Computed values

TaNbRu4Pt2 (space group I4/mmm); PBEsol; electronic DOS in a window of about ±0.2 eV centered on the Fermi energy: 0.807 states/eV per atom; Hill-averaged shear modulus GH: 175.7 GPa; polycrystalline Young's modulus (Hill): 442.3 GPa; stiffness matrix element C11: 555.8 GPa; stiffness matrix element C12: 128.8 GPa; stiffness matrix element C13: 233.4 GPa
ordered In0.5Al0.5P (space group Pmmn, orthorhombic); optB86b-vdW; electronic DOS in a window of about ±0.2 eV centered on the Fermi energy: 0.457 states/eV per atom